{"compound": "clean Ta(110)", "system": "ordered monolayer of the phosphonic acid C6H7O3P (R-PO(OH)2 → RPO3H* + ½ H2, R = phenyl), 3.72 × 10¹⁴ molecules/cm², 2 per cell", "method": "rev-vdW-DF2", "remark": "a ring has leant over, and binds through its carbons", "mean number of bonds to the surface [per molecule]": 7, "mean bond length from the molecule's C to the surface's Ta [Å]": 2.42}
{"compound": "bare W(110)", "system": "ordered monolayer of the carboxylic acid C12H24O3 (R-COOH → RCOO* + ½ H2, R = 11-hydroxyundecyl), 4.04 molecules per nm², 2 per cell", "method": "rev-vdW-DF2", "remark": "a carboxylate has bent over, and binds through its carbon too", "mean number of bonds to the surface [per molecule]": 4, "mean bond length from the molecule's C to the surface's W [Å]": 2.49}